Simulation summary

* cubic PtAl2 [Fm-3m], In in solid solution, chemical-potential range limited by precipitation of the pure elements or by vacancies forming spontaneously, without other compounds as competing phases: PBEsol on r2SCAN geometries (remark: the same calculation in r2SCAN missed its lab check) equilibrium activation energy of diffusion by Al vacancies, from its most stable site (Pt-rich) 1.96 eV, equilibrium activation energy of diffusion by Al vacancies, from its most stable site (Al-rich) 3.70 eV
* cubic AuAl2 [Fm-3m], Sn in solid solution, chemical-potential range limited by precipitation of the pure elements or by vacancies forming spontaneously, without other compounds as competing phases: PBEsol on r2SCAN geometries (remark: the same calculation in r2SCAN missed its lab check) equilibrium activation energy of diffusion by Al vacancies, from its most stable site (Au-rich) 1.87 eV, equilibrium activation energy of diffusion by Al vacancies, from its most stable site (Al-rich) 2.60 eV
* tetragonal Ru2Al3 [I4/mmm], Si in solid solution, chemical-potential range limited by precipitation of the pure elements or by vacancies forming spontaneously, without other compounds as competing phases: optB86b-vdW on r2SCAN geometries (remark: the same calculation in r2SCAN missed its lab check) equilibrium activation energy of diffusion by Al vacancies, from its most stable site (Ru-rich) 2.92 eV, equilibrium activation energy of diffusion by Al vacancies, from its most stable site (Al-rich) 4.04 eV